DFT results

With rev-vdW-DF2, we obtain for C2H5 adsorbed on Ru(0001) precovered with 1.3 cod per nm² (1.59 nm² cell, cod: 1,5-cyclooctadiene) (remark: this method missed its lab check on clean surfaces) an E_f (vs. CH4(g), H2(g)) of 0.95 eV.
Calculations on HCOO adsorbed on Ir(111) precovered with 1.9 hfac per nm² (1.61 nm² cell, hfac: hexafluoroacetylacetonate) with rev-vdW-DF2 (remark: this method missed its lab check on clean surfaces) yield an energy of formation from H2O(g), CH4(g) and H2(g) of 1.09 eV.
With RPBE//rev-vdW-DF2, we obtain for adsorbed CCHCHCHCO on Rh(100) (remark: the same calculation in rev-vdW-DF2 missed its lab check) an energy of formation from CH4(g), H2O(g) and H2(g) of 6.90 eV.
Calculations on a V_O filled by one H in amorphous In-La-O, In:La = 5:1 (mean over sites, E_F = E_CBM, vs. ½O2 and ½H2) with r²SCAN (remark: a learned potential made the glass; not checked against measurements; some of its traps are shallow in r2SCAN, and may ionise in a larger cell) yield a charged-state formation energy (q = -1) of 4.89 eV.
With r2SCAN+rVV10//rev-vdW-DF2, we obtain for CH3O adsorbed on C6H6-precovered Mo(110) with 1.7 C6H6 per nm² (surface cell area 1.75 nm²) (remark: the same calculation in rev-vdW-DF2 missed its lab check on clean surfaces) an energy of formation from CH4(g), H2O(g) and H2(g) of -0.42 eV.
With RPBE//rev-vdW-DF2, we obtain for CH3CC adsorbed on silicon-terminated RhSi(011) with the MnP structure (lattice axes b < a < c) and a precoverage of 15.2 Si per nm² (surface cell area 1.58 nm²) (remark: the same calculation in rev-vdW-DF2 missed its lab check on clean surfaces) an E_f (vs. CH4(g), H2(g)) of 4.47 eV and a change in E_ads with respect to the pristine surface (positive = less strongly bound) of -0.01 eV.
Calculations on O interstitial near the amorphous Al2O3/amorphous InGa3Zn2O8 interface (host a-InGa3Zn2O8, depth from interface 2: 6.9 Å, bonded neighbors: 2 O at q = +2, 1 Ga and 2 In at q = -2, Fermi level: VBM of a-InGa3Zn2O8, reservoir: O2 molecules) with r²SCAN (remark: one site in one model; includes a wider rearrangement of the stack; the defect moves or rebonds away from this site; its depth differs with its charge; not checked against measurements) yield a ΔH_f (q = -2) of 2.43 eV.
Calculations on Ti(CH3NCH2)(N(CH3)2)2Cp adsorbed on Si/Ti-terminated C54-TiSi2(131) (axes a < b < c) with r2SCAN+rVV10//rev-vdW-DF2 (remark: the same calculation in rev-vdW-DF2 missed its lab check; a bond is so stretched that an adsorbate may be little more than its pieces) yield a formation energy w.r.t. Ti(s) + CH4(g) + NH3(g) + H2(g) of 8.31 eV.